vitreous InGaZnO4, one Ar atom, at one cell's bottleneck, centred 1.95 Å from the nearest atom of the undisturbed glass, closest contact Ar to O 2.51 Å
functional: PBE0-D3(BJ) on r²SCAN+rVV10 geometries
remark: not checked against measurements; a learned potential made the glass; bonds of the glass change; the gas only turns or shifts at the saddle; the barrier is only a lower bound for its path; a lower path may be missing; the top is approximate, as no saddle converged
barrier to permeation (highest point of the easiest path through the glass, relative to the free gas): 3.81 eV
barrier to diffusion (highest point of the easiest path through the glass, relative to the lowest site): 2.40 eV

vitreous TiSi2O6, one Xe atom, at one cell's bottleneck, in a ring of 2 Ti, 5 Si and 7 O atoms, centred 1.53 Å from the nearest atom of the undisturbed glass, closest contact Xe to Ti 2.74 Å
functional: PBE0-D3(BJ) on r²SCAN+rVV10 geometries
remark: not checked against measurements; a learned potential made the glass; bonds of the glass change
barrier to permeation (highest point of the easiest path through the glass, relative to the free gas): 2.67 eV
barrier to diffusion (highest point of the easiest path through the glass, relative to the lowest site): 2.91 eV

vitreous La2Si2O7, one Kr atom
functional: PBE0-D3(BJ) on r²SCAN+rVV10 geometries
remark: not checked against measurements; a learned potential made the glass; in some cells a lower path may be missing, or the top is approximate, as no saddle converged, or what the saddle joins is unconfirmed, or one of the path's saddles is unconfirmed, so the barrier may be too low, or the energy may include a settling of the glass, or the gas only turns or shifts at the saddle
barrier to permeation (highest point of the easiest path through the glass, relative to the free gas, median over 5 cells): 3.43 eV

borosilicate glass with four B to 15 Si (modelled as Si30B8O72), one N2 molecule, at one cell's bottleneck, in a ring of 6 Si, 2 B and 8 O atoms, centred 2.04 Å from the nearest atom of the undisturbed glass, closest contact N to O 2.47 Å
functional: rev-vdW-DF2 on r²SCAN+rVV10 geometries
remark: not checked against measurements; the glass is a bond-switching model
barrier to permeation (highest point of the easiest path through the glass, relative to the free gas): 1.14 eV
barrier to diffusion (highest point of the easiest path through the glass, relative to the lowest site): 1.43 eV